Calculated properties

compound & symmetry & case & method & result \\
\hline
CuAlCOCl$_4$ & #2 & uniaxially strained by -0.5% along [100] & rVV10 & lowest optical phonon at the zone centre (negative if imaginary) 32.44 cm⁻¹ \\
Au$_2$NiGa & #123 & in the unit cell of Ir$_2$NiGa & DFT-HSE06 & lowest optical phonon at the zone centre (negative if imaginary) -31.46 cm⁻¹ \\
ordered Mg$_{0.75}$Hg$_{0.25}$S & #215 & at 2 GPa & DFT-PBEsol & lowest optical phonon at the zone centre (negative if imaginary) 49.09 cm⁻¹; mean lattice thermal conductivity at 300 K 4.167 W/(m K); mean lattice thermal conductivity at 300 K with a single isotope of each element 4.226 W/(m K) \\
inverse perovskite Ce$_3$InN & - & - & MACE-MPA-0 (machine-learned potential) & lowest optical phonon at the zone centre (negative if imaginary) 71.72 cm⁻¹ \\